DFT results

rev-vdW-DF2 run on AlFI_ad → AlI_ad + F_ad on Al-terminated γ-TiAl (110) (remark: this method puts whole depositions too far uphill) finished: reaction energy (each species adsorbed separately) = 0.34 eV
rev-vdW-DF2 run on reaction Al(CH3CH(CH2)CH3)(N(CH3)2)* → Al(CH3CH(CH2)CH3)* + N(CH3)2* on Al-terminated Al3Ti(110) (remark: this method puts whole depositions too far uphill) finished: reaction energy (each species adsorbed separately) = 0.25 eV
r2SCAN+rVV10 run on bare TiN(100), reaction [C4H7O]* + Mo(PhEt)2 → [C4H7O]Mo(PhEt)* + PhEt (Mo(PhEt)2 = bis(ethylbenzene)molybdenum) at a full inhibitor layer of butanal (bound by butanal → C4H7O* + ½ H2; 5.6 per nm²), less one molecule per cell,, 1.78 nm² cell (remark: not checked against measurements) finished: reaction energy (from the separated reactants to the separated products) = 1.28 eV
RPBE//rev-vdW-DF2 run on the reaction Rh(CH3)Cl2* + H* → RhCl2* + CH4* on Al/Rh-terminated RhAl(110) (remark: this method puts whole depositions too far uphill) finished: reaction energy (each species adsorbed separately) = -0.73 eV
rev-vdW-DF2//r2SCAN+rVV10 run on clean (110) surface of tungsten, reaction Ru(tmm)(CO)3 → C7H5O3Ru* + H* (by C-H scission; Ru(tmm)(CO)3 = tricarbonyl(trimethylenemethane)ruthenium) at a full inhibitor layer of butanal (bound by butanal → C4H7O* + ½ H2; 4.0 per nm²), in-plane cell area 1.48 nm² (remark: not checked against measurements; the inhibitors move aside, over an unknown barrier) finished: reaction energy (from the separated reactants to the adsorbed products) = 1.37 eV
rev-vdW-DF2 run on CH3CH* → CH3C* + H* on Al/Sc-terminated Al3Sc(111) (remark: not checked against measurements) finished: reaction energy (each species adsorbed separately) = 0.52 eV
optB88-vdW//rev-vdW-DF2 run on the reaction hfac* + O* → CF3C(O)CC(CF3)O* + OH* on Ru(0001), hfac: hexafluoroacetylacetonate (remark: not checked against measurements) finished: reaction energy (each species adsorbed separately) = 0.81 eV
rev-vdW-DF2 run on SiHF* → SiH* + F* on the Si-terminated NbSi2(10-12) surface (remark: not checked against measurements; the surface itself rearranges) finished: reaction energy (each species adsorbed separately) = -0.08 eV
RPBE//rev-vdW-DF2 run on AlH2Cl* → AlHCl* + H* on the Al-terminated RuAl(100) surface (remark: this method puts whole depositions too far uphill) finished: reaction energy (each species adsorbed separately) = 0.54 eV
optB88-vdW//r2SCAN+rVV10 run on OH-terminated a-WO3 (4.1 OH/nm²) as a model for tungsten native oxide, reaction OH* + EtOH → OEt* + H2O (EtOH = ethanol), in-plane cell area 1.46 nm² (remark: not checked against measurements; one patch of a glass that a learned potential made) finished: reaction energy (from the separated reactants to the separated products) = -0.24 eV
r2SCAN+rVV10 run on a-HfO2 with a surface OH coverage of 6.7 per nm², reaction MoCl5 → MoCl4* + Cl* at a full inhibitor layer of aniline (bound by aniline + OH* → C6H6N* + H2O; 4.2 per nm²), in-plane cell area 1.19 nm² (remark: not checked against measurements; a surface atom is drawn up, over an unknown barrier; one patch of a glass that a learned potential made) finished: reaction energy (from the separated reactants to the adsorbed products) = -0.18 eV
r2SCAN+rVV10 run on a-In2O3, reaction In-O + H2O → In-OH + H-O of one molecule with one In-O bond, one representative bond of length 2.19 Å between the attacked In (bound to 6 O) and the departing O (bound to 4 In, at 98°, 106° and 108° to the bond) (remark: this method missed its lab check on reaction energies; a learned potential made the glass; other bonds change too; the search is unsure in glasses with a metal; the molecule falls apart with no barrier; the attacked bond doesn't fully break; counted from a lower form of the glass) finished: reaction energy (from the free gas and the empty glass, negative if favourable) = 0.75 eV
r2SCAN+rVV10//rev-vdW-DF2 run on the reaction CH3N* → CH3* + N* on Co/Si-terminated CoSi(100) (remark: not checked against measurements; the energy of spin polarization is rev-vdW-DF2's; the slab's lower magnetic state isn't used) finished: reaction energy (each species adsorbed separately) = 0.12 eV
r2SCAN+rVV10 run on NH2/NH-terminated amorphous Si3N4 (4.3 NH2/nm², 4.3 NH/nm²), reaction [C2H3O2]* + Mo(PhEt)2 → [C2H3O2]Mo(PhEt)* + PhEt (Mo(PhEt)2 = bis(ethylbenzene)molybdenum) at a full inhibitor layer of acetic acid (bound by AcOH + NH2* → C2H3O2* + NH3; 4.3 per nm²), in-plane cell area 1.16 nm² (remark: not checked against measurements; its edge-sharing tetrahedra may be unusually reactive; one patch of a glass that a learned potential made; the slab has a lower form) finished: reaction energy (from the separated reactants to the adsorbed products) = 0.78 eV, reaction energy (from the separated reactants to the separated products) = 0.30 eV
RPBE//rev-vdW-DF2 run on the reaction CCHCHCHCCHCHC* → CHCHCHC* + CCHCHC* on Rh(111) (remark: not checked against measurements) finished: reaction energy (each species adsorbed separately) = 0.24 eV
ωB97M-V//r2SCAN+rVV10 with a CCSD(T) cluster correction run on low-cristobalite SiO2(101) with 4.9 F per nm², etch step (*O)3SiF + CF3(g) → (*O)2SiF• + *OCF3 (CF3• breaking the Si-O back bond, from the O side), 1.63 nm² slab cell (remark: not checked against measurements; other bonds change too) finished: reaction energy (from the separated reactants to the product) = 0.62 eV